{"formula": "amorphous InGaZnO₄ generated with a cooling rate of 3 K/ps", "case": "In atom (with a share of the trapped electrons; neighbours O at 2.12, 2.22, 2.27 and 2.28 Å; nearest metal In at 2.82 Å; 4.11 Å from the defect) at interstitial H (charge -1; as a hydroxyl; nearest metals In at 2.3 Å, Ga at 2.5 Å, In at 2.5 Å, Ga at 2.8 Å and Zn at 3.0 Å)", "xc": "r²SCAN ΔSCF", "remark": "not checked against measurements; a learned potential made the glass; metals trap two of the electrons, and in HSE06 such forms are almost never as stable as charge +1; without the cell's charged background, about 0.2 eV higher per unit of positive charge", "E_B(In 3d) − ⟨E_B(In 3d, defect-free film)⟩ [eV]": -0.78}